DFT results

Compound & Space group & Functional & Calculated HISS band gap [eV] & Calculated HISS minimum direct gap minus fundamental gap [eV] & expt. \\
\hline
cubic BaSnO3 & Pm-3m & HISS & 3.60 & 0.41 & band gap = 3.1 eV (perovskite) \\